Computed values

HSEsol predicts that the vacancy–Hf complex (V(In)–Hf(In)) in InGaZnO4 [No. 10] (chemically ordered cations, lowest-energy relaxed structure in each charge state) (remark: the supercell may bias an open shell's anisotropy; not checked against measurements) has a lowest principal value of the elastic dipole (positive if it expands the crystal) (charge -1, Fermi level at the valence band top) of -2.2 eV, a middle principal value of the elastic dipole (positive if it expands the crystal) (charge -1, Fermi level at the valence band top) of 0.4 eV and a highest principal value of the elastic dipole (positive if it expands the crystal) (charge -1, Fermi level at the valence band top) of 2.8 eV.

transition-state theory on ωB97M-V//r2SCAN+rVV10 predicts that MoO2Cl2 adsorbed on a full inhibitor layer of hexamethyldisilazane (bound by SiMe3(NHSiMe3) + H* → SiC3H9* + SiC3H11N; 2.8 per nm²), less one molecule per cell, on amorphous SiO2 with 4.1 OH/nm² (1.45 nm² supercell, gas pressure 10 Pa) (remark: not checked against measurements; one patch of a glass that a learned potential made; the slab has a lower form; with estimated vibrations) has a log10 of the equilibrium fractional coverage by the intact molecule, ignoring reactions (400 °C) of -9.2.